## Rb2KUCl6 (C2/m)
r2SCAN+U results
atomic volume: 35.2 Å³/atom

## tetragonal ZnCo₂Ge (P4/mmm, tetragonal)
r²SCAN results
atomic volume: 11.6 Å³/atom

## tetragonal BiIn₂Sr₅ (I4/mcm, tetragonal)
r²SCAN results
atomic volume: 38.7 Å³/atom

## orthorhombic Cu₆La₂CaBa₃O₁₄ (Cmm2, orthorhombic)
r²SCAN results
atomic volume: 13.3 Å³/atom